Simulation summary

HSE06 hybrid DFT run on monoclinic HgAgLiSiSe4 [Pc, no. 7] (remark: doubtful: it includes the strain energy of another functional's geometry) finished: mixing energy relative to Li2HgSiSe4 and Ag2HgSiSe4 in the Pmn21 structure = -2.142 meV/atom